With GGA-PBEsol, we obtain for monoclinic ScLuGe2 (Pm) a transverse speed of sound in a polycrystal of 2.816 km/s and an elastic Debye temperature of 345.0 K. With PET-OMAD-S (machine-learned potential), we obtain for Cd4Sn3GeAs8 (I-4m2) a transverse speed of sound in a polycrystal of 1.994 km/s and an elastic Debye temperature of 220.8 K.